DFT results

## ordered Sc₀.₇₅In₀.₂₅N (#11)
DFT (PBE) results
calculated E_gap: 0.86 eV

## GeSb₂Te₄, atomically thin sheet
PBE0@PBE results
remark: doubtful
valence band maximum below the vacuum level: 5.55 eV

## Sr₂RuNbO₆ (#123), (001) in-plane biaxial strain of +3%
DFT (PBE) results
density of states within about 0.2 eV of the Fermi energy: 0.262 states/eV per atom
spin polarization ratio near the Fermi energy: -57.59 %
largest on-site spin moment: 0.992 Bohr magnetons
ΔE vs. the undeformed cell: 24.55 meV/atom
half-trace of the in-plane stress tensor (compression negative): 9.802 GPa

## Nd₂FeCo₃Si₄ (#115)
DFT (PBE) results
atomic volume: 15.6 Å³ per atom

## alpha-Fe, (001) in-plane biaxial strain of +3%
DFT (r2SCAN) results
calculated E_gap: 0.00 eV
expt.: unstrained Fe (Im-3m): band gap 0 eV (a metal, no gap)

## Pt2SSe2Te (Pm), -3.6% biaxial strain in the (100) plane
PBE+D3(BJ) results
unit cell dimension a: 5.233 Å
length of lattice vector b: 3.655 Å
unit cell dimension c: 6.323 Å
density: 9.721 g/cm3
average nearest-neighbor distance: 2.467 Å
shortest center-to-vertex distance in the Pt coordination polyhedron: 2.369 Å

## ZrMoN₂ (#12)
DFT (r2SCAN) results
remark: doubtful: it includes the strain energy of another functional's geometry
formation energy per atom: -1.07 eV atom⁻¹

## Sc₂O₂S (#139)
DFT (PBEsol) results
hole conductivity effective mass (directional harmonic mean): 0.607 mₑ

## HfSi₂GeO₈ (#8)
SevenNet-0 (machine-learned potential) results
formation energy per atom: -2.47 eV atom⁻¹

## NiAl₇ (#65)
DFT-LDA results
remark: doubtful: the k-mesh, or the interpolation on it, may be too coarse
density of states within about 0.2 eV of the Fermi energy: 0.388 states/eV per atom

## ordered Hf₀.₅Ti₀.₅S₂ (#11)
DFT (r2SCAN) results
atomic volume: 19.0 Å³ per atom

## corundum-type In₂O₃ (#167), (0001) in-plane biaxial strain of -2%
DFT (PBE) results
relative change in the (0001) interplanar spacing: 2.079 %

## ScBiIn₂O₆ (#164)
HSEsol results
calculated E_gap: 2.12 eV

## LiLaBi₂O₇ (#119)
DFT (r2SCAN) results
calculated E_gap: 0.00 eV

## NbS₂ (#164)
optB88-vdW results
lowest optical phonon frequency at Γ (imaginary shown as negative): 203.2 cm^-1

## MnFePdNi₉ (#38)
DFT (PBEsol) results
density: 9.383 g/cm3
average nearest-neighbor distance: 2.457 Å
unit cell dimension a: 3.512 Å
length of lattice vector b: 5.001 Å
unit cell dimension c: 15.02 Å
mean Pd-site bond distance (CN = 12): 2.528 Å

## Ru (Fm-3m)
DFT (PBE) results
C44: 249.9 GPa
Poisson's ratio (Voigt–Reuss–Hill average): 0.244
aggregate compressional wave velocity VP: 6.804 km/s
polycrystalline shear wave velocity: 3.957 km/s
Debye temperature from elastic constants: 544.5 K
expt.: Ru (P63/mmc): longitudinal speed of sound 6728 m/s (polycrystal, 293 K); Ru (hcp, P63/mmc): Poisson's ratio 0.25 (298 K, annealed), transverse speed of sound 3740 m/s; Ru (hexagonal, P63/mmc): Debye temperature 600 K (approximate)

## ZnGeN₂ (#14)
DFT (PBEsol) results
unit cell dimension a: 5.478 Å
length of lattice vector b: 6.374 Å
unit cell dimension c: 5.471 Å
density: 5.774 g/cm3
average nearest-neighbor distance: 1.890 Å
interaxial angle β in the conventional cell: 91.16 degrees

## Ir₅Sn₇ (#107), (001) in-plane biaxial strain of -4.5%
DFT (r2SCAN) results
atomic volume: 18.8 Å³ per atom

## LiPtAgGa (#216)
PET-OMAD-S (machine-learned potential) results
atomic volume: 14.7 Å³ per atom

## Mo, uniaxially strained by -1.2% along [111]
DFT (PBEsol) results
unit cell dimension a: 3.123 Å
density: 10.46 g/cm3
average nearest-neighbor distance: 2.676 Å
shortest center-to-vertex distance in the Mo coordination polyhedron: 2.676 Å
distance from Mo to its farthest first-shell neighbor: 2.714 Å
strain averaged over the two transverse directions: 0.378 %
expt.: unstrained Mo (Im-3m): a = 3.15 Å; unstrained Mo (bcc, Im-3m): density 10.2 g/cm³ (298 K)

## Hf₃NbO₈ (#25)
DFT (PBE) results
calculated E_gap: 0.00 eV

## Mg₂Zn₂Si₄P₃N₅ (#1), uniaxially strained by -1% along [100]
hybrid DFT (HSE06) results
calculated minimum direct band gap: 2.777 eV

## Ag₂CuIn (#119)
MACE-MPA-0 (machine-learned potential) results
lowest optical phonon frequency at Γ (imaginary shown as negative): 80.64 cm^-1